Computed values

orthorhombic In<sub>2</sub>GaTe<sub>2</sub>Se (space group Imm2), (100) face, 6.3 Å slab by r2SCAN meta-GGA → workfunction 4.71 eV
tetragonal Nb<sub>4</sub>N<sub>5</sub> (space group I4/m), (110) face, 19.3 Å slab by MS-PBEl → workfunction 3.22 eV
cubic MgScRhPd (space group F-43m), (110) face, 6.7 Å slab by HISS → workfunction 3.99 eV
monoclinic PdGa<sub>3</sub>Sn (space group P2<sub>1</sub>/m), (010) face, 3.9 Å slab by HSEsol → workfunction 4.33 eV
tetragonal TiTaCu (space group P4/nmm), (100) face, 6.4 Å slab by DFT (PBEsol) → workfunction 3.71 eV
rhombohedral Co<sub>4</sub>PtNi<sub>2</sub> (space group R3m), (11-20) face, 3.8 Å slab by DFT (PBEsol) → workfunction 4.74 eV
tetragonal Y<sub>4</sub>HfRh<sub>5</sub> (space group P4/mmm), (110) face, 9.4 Å slab by r2SCAN+D3(BJ) → workfunction 3.64 eV
trigonal Hf<sub>2</sub>Ni<sub>4</sub>ZnAl (space group P-3m1), (11-20) face, 10.1 Å slab by r2SCAN+rVV10 → workfunction 4.52 eV
InAg2Dy(110) (space group Fm-3m), 4.9 Å thin film by TASK → workfunction 2.89 eV
hexagonal InBi (space group P-6m2), (11-20) face, 15.4 Å slab by optPBE-vdW → workfunction 3.95 eV
Au<sub>3</sub>Cu, (0001) thin film, thickness ≈ 12 Å, indexed as {0001} in the underlying hexagonal cell, Ag substituted for the outermost Au by r2SCAN meta-GGA (remark: doubtful) → workfunction 4.79 eV
orthorhombic CrCoB (space group Fmmm), (110) face, 3.5 Å slab by r2SCAN meta-GGA (remark: doubtful) → workfunction 4.08 eV
monoclinic Cu<sub>7</sub>Al<sub>3</sub> (space group C2/m), (100) face, 6.4 Å slab by DFT-LDA → workfunction 4.55 eV
rhombohedral Ti<sub>2</sub>V<sub>2</sub>W<sub>3</sub> (space group R-3m), (10-11) face, 7.5 Å slab by DFT (PBEsol) → workfunction 3.64 eV
InGa<sub>5</sub>Te<sub>3</sub>Se<sub>3</sub>, neutral Te antisite on the Ga site (TeGa) (site 5 of 5) in a sheet, 36-atom supercell by DFT-LDA (remark: doubtful) → workfunction 4.58 eV
monoclinic Ta<sub>2</sub>Pt<sub>3</sub>S<sub>2</sub>Se<sub>8</sub> (space group C2/m), atomically thin sheet, 2-layer by r2SCAN+D3(BJ)-ATM → workfunction 5.36 eV